Calculated properties

When InAs (space group F-43m) doped with Si to 1.1×10²¹ cm⁻³ (6.25% substitution of As) (periodic array of neutral dopants, at the undoped r2SCAN+rVV10 lattice, no spin-orbit coupling) is calculated with r²SCAN (remark: not checked against measurements), the calculated band gap of the undoped host is 0.128 eV.